Task: estimate the r2SCAN+rVV10 result for amorphous Y38Al34Hf28 oxynitride with 44% N (remark: a learned potential made the glass).
Answer: material density 6.077 g/cm3, modulus of elasticity 140 GPa, avg. CN of cations 5.29, average bond distance 2.141 angstrom and energy of formation -2.68 eV/atom

Q: What does r2SCAN with HSE06's shift give for melt-quenched amorphous Hf–Si–O (25 at.% Hf, 8.3 at.% Si and 66.7 at.% O) (remark: a learned potential made the glass)?
A: The calculated Tauc band gap is 5.69 eV and the n (λ = 633 nm) is 1.941.

Q: What does r2SCAN with HSE06's shift give for melt-quenched amorphous Zr–Hf–Y–O–N (22.5 at.% Zr, 7.4 at.% Hf, 7 at.% Y, 48.6 at.% O and 14.5 at.% N) (remark: a learned potential made the glass)?
A: The calculated Tauc band gap is 3.63 eV and the n (λ = 633 nm) is 2.306.

Task: estimate the r2SCAN with HSE06's shift result for melt-quenched amorphous GeTeS (atomic ratio Ge:Te:S = 7:77:16) (remark: a learned potential made the glass).
Answer: n (λ = 1550 nm) 4.360

Task: estimate the r2SCAN+rVV10 result for melt-quenched amorphous La–Zr–Hf–O–N (14.6 at.% La, 14.6 at.% Zr, 7.3 at.% Hf, 59 at.% O and 4.4 at.% N) (remark: a learned potential made the glass).
Answer: material density 6.517 g/cm3, modulus of elasticity 108 GPa, avg. CN of cations 6.48, average bond distance 2.293 angstrom and energy of formation -3.57 eV/atom

Q: What does r2SCAN+rVV10 give for melt-quenched amorphous Si–Al–O–N (32.5 at.% Si, 6.6 at.% Al, 32.9 at.% O and 28 at.% N) (remark: a learned potential made the glass)?
A: The material density is 2.727 g/cm3, the modulus of elasticity is 159 GPa, the avg. CN of cations is 4.04, the average bond distance is 1.709 angstrom and the energy of formation is -2.02 eV/atom.

Q: What does r2SCAN+rVV10 give for melt-quenched amorphous AsSbSeS (atomic ratio As:Sb:Se:S = 17:50:24:9) (remark: a learned potential made the glass)?
A: The material density is 5.389 g/cm3, the modulus of elasticity is 24.8 GPa, the mean coordination is 2.79, the average bond distance is 2.690 angstrom and the energy of formation is -0.0334 eV/atom.

Task: estimate the DFT (r2SCAN) result for melt-quenched amorphous GeTeSe (atomic ratio Ge:Te:Se = 12:44:44) (remark: a learned potential made the glass).
Answer: static relative permittivity 22.5

Task: estimate the r2SCAN+rVV10 result for melt-quenched amorphous In–Zn–Ga–O (24.1 at.% In, 15.5 at.% Zn, 3.4 at.% Ga and 56.9 at.% O) (remark: a learned potential made the glass).
Answer: material density 6.448 g/cm3, modulus of elasticity 106 GPa, avg. CN of cations 5.12, average bond distance 2.092 angstrom and energy of formation -1.73 eV/atom

Task: estimate the r2SCAN with HSE06's shift result for melt-quenched amorphous Hf–Si–Ge–Te–O (26 at.% Hf, 3 at.% Si, 1.7 at.% Ge, 2.7 at.% Te and 66.7 at.% O) (remark: a learned potential made the glass).
Answer: calculated Tauc band gap 4.54 eV and n (λ = 633 nm) 2.034

Q: What does r2SCAN+rVV10 give for melt-quenched amorphous Sn–In–Si–Ga–O (13.2 at.% Sn, 9.7 at.% In, 7.9 at.% Si, 5 at.% Ga and 64.2 at.% O) (remark: a learned potential made the glass)?
A: The material density is 5.549 g/cm3, the modulus of elasticity is 108 GPa, the avg. CN of cations is 5.21, the average bond distance is 1.995 angstrom and the energy of formation is -2.06 eV/atom.

Q: What does DFT (r2SCAN) give for melt-quenched amorphous AsS (atomic ratio As:S = 36:64) (remark: a learned potential made the glass)?
A: The static relative permittivity is 8.73.

Q: What does DFT (r2SCAN) give for melt-quenched amorphous Hf–Al–Y–La–O (18.5 at.% Hf, 7.3 at.% Al, 5.4 at.% Y, 5.1 at.% La and 63.7 at.% O) (remark: a learned potential made the glass)?
A: The static relative permittivity is 17.8.

Task: estimate the r2SCAN with HSE06's shift result for melt-quenched amorphous Hf–Ti–La–Al–O (15.8 at.% Hf, 8.4 at.% Ti, 8.1 at.% La, 2.8 at.% Al and 64.9 at.% O) (remark: a learned potential made the glass).
Answer: calculated Tauc band gap 4.30 eV and n (λ = 633 nm) 2.141

Task: estimate the r2SCAN with HSE06's shift result for amorphous Sb57Se43 (remark: a learned potential made the glass; this method failed a lab check: Tauc gap, between like materials).
Answer: calculated Tauc band gap 0.718 eV

Task: estimate the DFT (r2SCAN) result for melt-quenched amorphous Zn–In–Si–O (27.2 at.% Zn, 12.9 at.% In, 4.5 at.% Si and 55.5 at.% O) (remark: a learned potential made the glass).
Answer: static relative permittivity 13.1

Q: What does r2SCAN with HSE06's shift give for melt-quenched amorphous Ta–Y–Hf–Si–O (10.3 at.% Ta, 10 at.% Y, 6.7 at.% Hf, 6.3 at.% Si and 66.7 at.% O) (remark: a learned potential made the glass)?
A: The calculated Tauc band gap is 5.12 eV and the n (λ = 633 nm) is 1.946.

Task: estimate the r2SCAN+rVV10 result for amorphous Ta38Zr30Hf18Lu14 oxide (remark: a learned potential made the glass).
Answer: material density 7.681 g/cm3, modulus of elasticity 117 GPa, avg. CN of cations 6.20, average bond distance 2.089 angstrom and energy of formation -3.43 eV/atom

Q: What does r2SCAN with HSE06's shift give for melt-quenched amorphous GeAsSe (atomic ratio Ge:As:Se = 25:45:30) (remark: a learned potential made the glass; this method failed a lab check: Tauc gap, between like materials)?
A: The calculated Tauc band gap is 0.911 eV.

Q: What does r2SCAN+rVV10 give for melt-quenched amorphous Hf–La–Si–O (21.1 at.% Hf, 10.5 at.% La, 3.5 at.% Si and 64.9 at.% O) (remark: a learned potential made the glass)?
A: The material density is 7.747 g/cm3, the modulus of elasticity is 115 GPa, the avg. CN of cations is 6.33, the average bond distance is 2.205 angstrom and the energy of formation is -3.70 eV/atom.

Task: estimate the r2SCAN with HSE06's shift result for melt-quenched amorphous GeAsTe (atomic ratio Ge:As:Te = 35:17:48) (remark: a learned potential made the glass; this method failed a lab check: Tauc gap, between like materials).
Answer: calculated Tauc band gap 0.527 eV

Task: estimate the r2SCAN with HSE06's shift result for melt-quenched amorphous AsSeS (atomic ratio As:Se:S = 41:46:13) (remark: a learned potential made the glass; this method failed a lab check: Tauc gap, between like materials).
Answer: calculated Tauc band gap 1.70 eV

Task: estimate the r2SCAN+rVV10 result for melt-quenched amorphous GeAsS (atomic ratio Ge:As:S = 21:21:58) (remark: a learned potential made the glass).
Answer: material density 3.058 g/cm3, modulus of elasticity 18.4 GPa, mean coordination 2.62, average bond distance 2.276 angstrom and energy of formation -0.195 eV/atom

Task: estimate the r2SCAN+rVV10 result for melt-quenched amorphous La–Hf–Zr–O (17.4 at.% La, 15.9 at.% Hf, 2.9 at.% Zr and 63.8 at.% O) (remark: a learned potential made the glass).
Answer: material density 7.460 g/cm3, modulus of elasticity 111 GPa, avg. CN of cations 6.57, average bond distance 2.304 angstrom and energy of formation -3.76 eV/atom